Computed values

With HSE06, we obtain for near-interface N_O with added F in a-SiO2/a-InGaZnO4 (model 2) (3.5 Å into the a-InGaZnO4 from interface 1) (remark: one site in one model; includes a wider rearrangement of the stack; an unsure charge correction; this method missed its lab check) a trap energy ET − EV for the +4/+3 transition, with respect to the a-InGaZnO4 valence band of 1.62 eV.